Computed values

r2SCAN+rVV10 run on copper tin antimonide (CuSnSb) (space group P3m1) finished: enthalpy of formation = 0.10 eV atom⁻¹
DFT (r2SCAN) run on La-Pd-In compound La3Pd4In2 (space group C2/m) finished: plasma frequency ω_p = 3.11 eV, Fermi velocity v_F (rms) = 3.74 ×10⁵ m/s, electrical resistivity times electron MFP = 20.8 ×10⁻¹⁶ Ω m², minimum plasma frequency = 2.58 eV, Drude plasma energy (maximum over directions) = 3.68 eV, best-axis ρλ = 16.8 ×10⁻¹⁶ Ω m²